DFT results

We ran HSE06 on a H interstitial defect in Cu$_3$POSe$_3$ in No. 8 and found that its (+/−) level relative to the valence band maximum is 0.73 eV and its (+/−) level's depth below the conduction band minimum is 0.54 eV.

We ran HSE06 on Pt vacancy in PtGeSe in Pca21 (remark: further charges may be stable) and found that its (2+/0) level relative to the valence band maximum is 0.46 eV and its (2+/0) level's depth below the conduction band minimum is 0.39 eV.

When a substitutional Si impurity at the N site in cubic InN is calculated with r2SCAN with HSE06 band edges (remark: further charges may be stable), the (3+/2+) level relative to the valence band maximum is 0.42 eV, the (3+/2+) level's depth below the conduction band minimum is 0.05 eV, the (2+/+) level relative to the valence band maximum is 0.45 eV, the (2+/+) level's depth below the conduction band minimum is 0.02 eV, the (+/0) level relative to the valence band maximum is 0.46 eV and the donor ionization energy (+/0) is 0.01 eV.

We ran HSE06 on a substitutional O impurity at the As site in ZnSnSbAs in No. 9 (remark: further charges may be stable) and found that its (+/−) level relative to the valence band maximum is 0.19 eV and its (+/−) level's depth below the conduction band minimum is 0.32 eV.

When Fe on Hf's site in Sr2Hf3O8 in C2/m (site 4h at 0 0.26 0.5) is calculated with r2SCAN with HSE06 band edges, the (−/2−) level relative to the valence band maximum is 4.06 eV, the (−/2−) level's depth below the conduction band minimum is 1.89 eV, the (2−/3−) level relative to the valence band maximum is 5.87 eV and the (2−/3−) level's depth below the conduction band minimum is 0.08 eV.

We ran HSE06 on a vacancy on the Bi sublattice in Bi$_2$Se$_2$S in No. 160 (site 3a at 0 0 0.2) (remark: further charges may be stable) and found that its (+/3−) level relative to the valence band maximum is 0.60 eV and its (+/3−) level's depth below the conduction band minimum is 0.50 eV.

We ran HSE06 on a native Sb interstitial in chalcopyrite GaSb$_{0.5}$As$_{0.5}$ and found that its (+/−) level relative to the valence band maximum is 0.72 eV and its (+/−) level's depth below the conduction band minimum is 0.35 eV.

When a vacancy on the Sn sublattice in 4H-SnS$_2$ in No. 186 is calculated with HSE06 (remark: further charges may be stable), the (2+/0) level relative to the valence band maximum is 0.94 eV and the (2+/0) level's depth below the conduction band minimum is 1.21 eV.

We ran r2SCAN with HSE06 band edges on a N antisite on the B site in Ba$_4$B$_2$ON$_4$ in No. 64 (remark: further charges may be stable) and found that its (2+/0) level relative to the valence band maximum is 1.79 eV and its (2+/0) level's depth below the conduction band minimum is 2.21 eV.

We ran HSE06 on a native Al interstitial in CuAu-I Ga$_{0.5}$Al$_{0.5}$As and found that its (3+/+) level relative to the valence band maximum is 0.35 eV and its (3+/+) level's depth below the conduction band minimum is 1.49 eV.

When Sb on Ga's site in GaAl4Sb5 in Imm2 is calculated with DD-RSH-CAM, the (0/2−) level relative to the valence band maximum is 1.59 eV and the (0/2−) level's depth below the conduction band minimum is 0.06 eV.

We ran r2SCAN+rVV10 with HSE06 band edges on Ga on Ge's site in SnGe7Te8 in R3m (site 9b at 0.17 0.83 0.33) and found that its acceptor ionization energy (0/−) is 0.00 eV and its (0/−) level's depth below the conduction band minimum is 0.55 eV.

We ran r2SCAN with HSE06 band edges on a substitutional W impurity at the Nb site in Nb$_2$P$_4$O$_{15}$ in No. 4 (site 2a at 0.22 0.98 0.9) (remark: further charges may be stable) and found that its (+/0) level relative to the valence band maximum is 3.66 eV and its donor ionization energy (+/0) is 1.68 eV.

We ran r2SCAN+rVV10 with HSE06 band edges on a substitutional Mn impurity at the Cu site in AgCuAl$_2$Te$_4$ in No. 82 and found that its (+/0) level relative to the valence band maximum is 1.76 eV and its donor ionization energy (+/0) is 0.36 eV.

We ran r2SCAN with HSE06 band edges on a native H interstitial in KZr(HPO$_4$)(PO$_4$) in No. 13 and found that its (+/−) level relative to the valence band maximum is 4.00 eV and its (+/−) level's depth below the conduction band minimum is 2.18 eV.

When S vacancy in PtS2 in R-3m is calculated with DD-RSH-CAM, the (−/2−) level relative to the valence band maximum is 2.04 eV and the (−/2−) level's depth below the conduction band minimum is 0.10 eV.

When a substitutional vanadium impurity at the Sn site in stannite-type Cu$_2$ZnSnSe$_4$ is calculated with HSE06, the acceptor ionization energy (0/−) is 0.12 eV and the (0/−) level's depth below the conduction band minimum is 0.49 eV.

We ran DD-RSH-CAM on a substitutional F impurity at the O site in Ba$_4$O$_3$ in No. 215 and found that its (+/0) level relative to the valence band maximum is 0.37 eV and its donor ionization energy (+/0) is 0.07 eV.

We ran HSE06 on a vacancy on the F sublattice in ZnPdF$_6$ in No. 148 and found that its acceptor ionization energy (0/−) is 3.50 eV and its (0/−) level's depth below the conduction band minimum is 0.36 eV.

We ran r2SCAN with HSE06 band edges on a native W interstitial in Sc$_2$WO$_6$ in No. 136 (remark: further charges may be stable) and found that its (4+/2+) level relative to the valence band maximum is 2.79 eV, its (4+/2+) level's depth below the conduction band minimum is 1.14 eV, its (2+/+) level relative to the valence band maximum is 2.99 eV, its (2+/+) level's depth below the conduction band minimum is 0.94 eV, its (+/0) level relative to the valence band maximum is 3.32 eV and its donor ionization energy (+/0) is 0.61 eV.

When an In antisite on the Se site in ScInSe$_2$ in No. 160 (site 3a at 0 0 0.6) is calculated with HSE06, the (−/3−) level relative to the valence band maximum is 0.20 eV and the (−/3−) level's depth below the conduction band minimum is 0.19 eV.

When O vacancy in Sr2InNbO6 in P21/c (site 4e at 0.26 0.73 0.46) is calculated with DD-RSH-CAM, the (−/2−) level relative to the valence band maximum is 5.64 eV and the (−/2−) level's depth below the conduction band minimum is 0.90 eV.

When a vacancy on the As sublattice in SrZn$_2$As$_2$ in No. 164 is calculated with HSE06 (remark: further charges may be stable), the (+/2−) level relative to the valence band maximum is 0.95 eV and the (+/2−) level's depth below the conduction band minimum is 0.19 eV.

We ran HSE06 on a substitutional Cu impurity at the Si site in O$_{66.67}$Si$_{33.33}$ glass (mean over sites) (remark: this method failed its lab check; a learned potential made the glass; HSE06 spreads holes too much in silica) and found that its (−/2−) level relative to the valence band maximum is 4.74 eV and its (−/2−) level's depth below the conduction band minimum is 2.76 eV.

When a substitutional S impurity at the O site in B3 ZnO is calculated with r2SCAN with HSE06 band edges (remark: further charges may be stable), the (2+/0) level relative to the valence band maximum is 0.03 eV and the (2+/0) level's depth below the conduction band minimum is 2.37 eV.

We ran r2SCAN with HSE06 band edges on a substitutional Hf impurity at the In site in cubic In$_2$O$_3$ (site 24d at 0.28 0 0.25) (remark: further charges may be stable; Its formation energy is below zero at every Fermi level, so either the crystal takes up this defect in bulk, or a competing phase that would limit it isn't listed) and found that its (+/0) level relative to the valence band maximum is 2.57 eV.

When a vacancy on the O sublattice in CsCdP$_3$O$_9$ in No. 62 (site 4c at 0.36 0.25 0.57) is calculated with HSE06 (remark: further charges may be stable), the (2+/0) level relative to the valence band maximum is 2.25 eV and the (2+/0) level's depth below the conduction band minimum is 4.17 eV.

We ran HSE06 on a substitutional vanadium impurity at the W site in WN$_2$ in No. 227 (remark: further charges may be stable) and found that its acceptor ionization energy (0/−) is 0.42 eV and its (0/−) level's depth below the conduction band minimum is 0.95 eV.

We ran r2SCAN with HSE06 band edges on a substitutional W impurity at the Ta site in AlTaO$_4$ in No. 109 and found that its (+/0) level relative to the valence band maximum is 2.93 eV, its donor ionization energy (+/0) is 1.34 eV, its acceptor ionization energy (0/−) is 3.92 eV and its (0/−) level's depth below the conduction band minimum is 0.35 eV.

When Pr on Ba's site in BaGa4O7 in Pmn21 is calculated with r2SCAN with HSE06 band edges (remark: 4f levels left out), the (+/0) level relative to the valence band maximum is 4.55 eV and the donor ionization energy (+/0) is 0.03 eV.

When a substitutional As impurity at the Se site in CsSnSe$_3$ in No. 2 (site 2i at 0.19 0.62 0.61) is calculated with HSE06, the acceptor ionization energy (0/−) is 1.44 eV and the (0/−) level's depth below the conduction band minimum is 0.46 eV.

We ran DD-RSH-CAM on a substitutional W impurity at the Ta site in Ta$_2$Pt$_3$Se$_8$ in No. 55 (remark: further charges may be stable) and found that its (+/0) level relative to the valence band maximum is 0.88 eV and its donor ionization energy (+/0) is 0.31 eV.